Simulation summary

formula, symmetry, method, remark, ΔE_mix vs. R3m NiAgCu3 and R3m NiAlCu3 [meV per atom]
Ni3Al2AgCu9, Cm, HSE06, doubtful: it includes the strain energy of another functional's geometry, 10.54